First-principles data

formula & system & functional & remark & ¹⁷O QCC (C_Q) [MHz] & η (EFG) \\
\hline
a-GaZnO (Ga:Zn = 1:1) & O atom (bonded to 2 Ga and 2 Zn; to 1 Ga and 2 Zn without the defect; 2.93 Å from the defect) at an O vacancy (charge 0; the missing O was bonded to 3 Ga; nearest metals Ga at 1.6 Å, Ga at 1.7 Å, Ga at 2.4 Å, Zn at 3.0 Å and Zn at 3.4 Å) & r2SCAN meta-GGA & such values missed their lab check; a learned potential made the glass & -2.04 & 0.71 \\